Computed values

Compound & Space group & Functional & Result \\
\hline
Al5Si & Cmmm & DFT (r2SCAN) & calculated energy band gap 0.00 eV \\
(11$\bar{1}$)-oriented Bi$_3$SbTe$_2$ surface & C2/c & r2SCAN+rVV10 & specific surface energy 0.31 J m⁻² \\